TS of the silylation ReF6(g) + Si2Cl6(g) → Re(SiCl3)F5(g) + SiCl3F(g), reaction path with spin multiplicity 2; ωB97X-D3(BJ); length of the developing silicon–fluorine bond: 1.71 Å; MBO of the forming Si–F bond: 0.75
the gas-phase abstraction WOF4 + SiCl3 → WOF3 + SiCl3F; ωB97X-D3(BJ); length of the new silicon–fluorine bond in the second reaction product: 1.58 Å; second-product Mayer bond order for the newly created Si–F bond: 1.18; Hirshfeld (stockholder) charge on the second product's Si atom: 0.42 e
the transition state of the gas-phase protolysis SiF4 + HN(CH3)2 → SiF3N(CH3)2 + HF, singlet path; ωB97X-D3(BJ); Si-F distance (breaking bond): 2.19 Å; Mayer bond order of the breaking Si–F bond: 0.36; H-N distance (breaking bond): 1.29 Å; Mayer bond order of the breaking H–N bond: 0.43; length of the developing silicon–nitrogen bond: 1.79 Å; MBO of the forming Si–N bond: 0.94